Computed values

Task: estimate the RPBE//rev-vdW-DF2 result for H$_{2}$O on PF$_{3}$/Ir(111) at a precoverage of 2.9 PF$_{3}$/nm² (1.03 nm² surface supercell) (remark: the same calculation in rev-vdW-DF2 missed its lab check on clean surfaces).
Answer: surface binding energy of the adsorbate, E$_{b}$ (negative if bound) -0.09 eV and ΔE$_{ads}$ relative to the clean surface (positive = weaker adsorption) -0.01 eV

Q: What does r2SCAN+rVV10 give for CoCp2 adsorbed on hydroxylated β-Ga2O3(010), with 5.8 terminal OH and 5.8 bridging OH per nm² (0.73 intact molecules per nm²) (remark: not checked against measurements)?
A: The adsorption energy, negative when adsorption is favourable is -0.99 eV.

Q: What does rev-vdW-DF2//r2SCAN+rVV10 give for PH$_{3}$ on α-quartz SiO$_{2}$(10-10) bearing 7.6 vicinal silanols per nm² (0.76 intact molecules per nm²) (remark: the same calculation in r2SCAN+rVV10 missed its lab check)?
A: The adsorption energy, negative when adsorption is favourable is -0.29 eV.

Q: What does r2SCAN+rVV10 give for HNMe2 adsorbed on fluorinated monoclinic ZrO2(001), with 7.5 bridging F per nm² (0.93 intact molecules per nm²) (remark: not checked against measurements)?
A: The adsorption energy, negative when adsorption is favourable is -1.69 eV.

Task: estimate the r2SCAN+rVV10 result for C$_{2}$H$_{4}$ adsorbed on Ge(100)-(2×1) with one OH and one H per dimer, all OH on the same side of the row (0.78 intact molecules per nm²) (remark: not checked against measurements; at best metastable, as a reacted form is lower in r2SCAN+rVV10).
Answer: adsorption energy, negative when adsorption is favourable -0.33 eV

Q: What does rev-vdW-DF2 give for SiCl4 adsorbed on Si-terminated CoSi2(111) precovered with 3.4 acac per nm² (1.49 nm² cell, acac: acetylacetonate) (remark: this method missed its lab check on clean surfaces; the surface itself rearranges; the layer rearranges into a lower form than its reference; the layer has a lower arrangement that the search missed)?
A: The surface binding energy of the adsorbate, E$_{b}$ (negative if bound) is -0.34 eV.

Task: estimate the rev-vdW-DF2 result for iPr-dad adsorbed on Al-terminated NiAl(100) (iPr-dad: 1,4-diisopropyl-1,4-diazabutadiene) (remark: this method missed its lab check).
Answer: surface binding energy of the adsorbate, E$_{b}$ (negative if bound) -4.16 eV and E$_{f}$ [CH$_{4}$(g)/NH$_{3}$(g)/H$_{2}$(g) reference] 4.13 eV

Task: estimate the r2SCAN+rVV10 result for OH on clean Cu(110) (0.93 intact molecules per nm²) (remark: this method missed its lab check).
Answer: adsorption energy, negative when adsorption is favourable -3.47 eV